At the r²SCAN+rVV10//rev-vdW-DF2 level, adsorbed Al(CH₃CH(CH₂)CH₃)Cl on Al₃Ta(110) with Al termination (remark: the same calculation in rev-vdW-DF2 missed its lab check) shows a formation energy ΔE_f with respect to solid aluminum and gaseous CH₄, HCl and H₂ of 0.54 eV.